HSE06 on r²SCAN+rVV10 geometries run on vacuum-separated ZrO2 (010) slab containing 6 cation planes and constructed from the non-centrosymmetric orthorhombic structure (space group Pca2_1), polar c axis, coverage of 2 HF per 27 Å² on each face (remark: this method missed its lab check; sensitive to the arrangement of H; the k-mesh can miss a band edge) finished: ionisation potential from the bulk valence band maximum averaged over the two faces = 8.77 eV
r²SCAN+rVV10 run on a free-standing (111) film of 5 cation layers cut from non-polar orthorhombic (Pbcn) Hf0.5Zr0.5O2, indexed on a 4.9 × 5.7 × 5.2 Å cell, Hf and Zr in alternate planes, with 2 × (O replaced by 2 F) on each face per 48 Å² cell (remark: the same calculation in HSE06 missed its lab check; the k-mesh can miss a band edge) finished: ionization energy from the bulk VBM at the surface with the higher vacuum level = 9.16 eV, bulk-referenced ionization potential on the side with the lower vacuum level = 9.09 eV
one-shot HSE06 on r²SCAN+rVV10 orbitals and geometries run on freestanding anatase-phase (I41/amd) TiO2 nanosheet with (100) faces and 8 cation layers, 2×1 cell, 2 × (3 O replaced by 2 N) on each face per 72 Å² cell (remark: this method missed its lab check; the k-mesh can miss a band edge) finished: ionisation potential from the bulk valence band maximum averaged over the two faces = 7.46 eV
r²SCAN+rVV10 run on free-standing fluorite-type CeO2 (Fm-3m) nanosheet with (100) faces and 6 cation layers, 1 O adsorbed as peroxide per 29 Å² cell on each surface (remark: the same calculation in HSE06 missed its lab check; the k-mesh can miss a band edge) finished: ionisation potential from the bulk valence band maximum averaged over the two faces = 7.87 eV
r²SCAN+rVV10 run on vacuum-separated HfO2 (-101) slab containing 8 cation layers and constructed from the monoclinic structure (space group P21/c), H2O adsorbed on both faces, 4 per 35 Å² on each (remark: the same calculation in HSE06 missed its lab check; some molecules are loosely bound and turn easily; sensitive to the arrangement of H; the k-mesh can miss a band edge) finished: ionisation potential from the bulk valence band maximum averaged over the two faces = 6.95 eV